DFT results

Y3Fe4Ga4 [I-42m]
functional: DFT-PBEsol
DOS within ~0.4 eV of E<sub>F</sub>: 0.975 states/eV per atom
spin polarization P close to the Fermi level: -24.56 %
largest local magnetic moment (spin contribution): 1.089 Bohr magnetons

InAlSe<sub>2</sub> [I4/mcm], Cl<sub>Se</sub> center, 1/16 substitution
functional: DFT-r2SCAN
DOS within ~0.4 eV of E<sub>F</sub>: 0.046 states/eV per atom

LaAg4Sn [F-43m], Pb substituting for Sn, 12.5% Pb
functional: BEEF-vdW
DOS within ~0.4 eV of E<sub>F</sub>: 0.564 states/eV per atom

r-TiAl<sub>2</sub>, Bi<sub>Ti</sub> center, 1/8 substitution
functional: SCAN
DOS within ~0.4 eV of E<sub>F</sub>: 0.500 states/eV per atom

TiTaCo2Al4 [Pmm2], neutral Ti vacancy, 32-atom cell
functional: DFT-r2SCAN
DOS within ~0.4 eV of E<sub>F</sub>: 0.555 states/eV per atom

Ta<sub>3</sub>NbMoS<sub>10</sub> [R3m], neutral Va<sub>S</sub> center (site 6 of 10), supercell size: 45 atoms
functional: DFT-r2SCAN
DOS within ~0.4 eV of E<sub>F</sub>: 0.471 states/eV per atom

ZrRhAl<sub>5</sub> [P4/mmm], neutral Rh<sub>Zr</sub> center, supercell size: 28 atoms
functional: DFT-PBEsol
DOS within ~0.4 eV of E<sub>F</sub>: 0.313 states/eV per atom

B1 InP, Ag<sub>In</sub> center, dopant: Ag, 12.5%
functional: DFT-PBEsol
DOS within ~0.4 eV of E<sub>F</sub>: 0.472 states/eV per atom

TaW<sub>3</sub>SSe<sub>7</sub> [Pm], neutral Va<sub>Se</sub> center (site 2 of 7), supercell size: 24 atoms
functional: DFT-HSE06
DOS within ~0.4 eV of E<sub>F</sub>: 0.136 states/eV per atom

Ga<sub>2</sub>Al<sub>2</sub>N<sub>3</sub>P [R3m], Ge<sub>Al</sub> center (3-fold site), 1/8 substitution
functional: DFT-r2SCAN
DOS within ~0.4 eV of E<sub>F</sub>: 0.121 states/eV per atom

Heusler TiCu<sub>2</sub>Al, Cr<sub>Ti</sub> center, 1/8 substitution
functional: HSEsol
DOS within ~0.4 eV of E<sub>F</sub>: 0.287 states/eV per atom
spin polarization P close to the Fermi level: 12.13 %
net magnetic moment of the simulation cell (spin only): 3.508 Bohr magnetons
largest local magnetic moment (spin contribution): 3.802 Bohr magnetons

CaRhAl<sub>11</sub> [P-1], neutral Va<sub>Al</sub> center (next to 12 Al, 1 Ca and 1 Rh), supercell size: 26 atoms
functional: DFT-HSE06
DOS within ~0.4 eV of E<sub>F</sub>: 0.317 states/eV per atom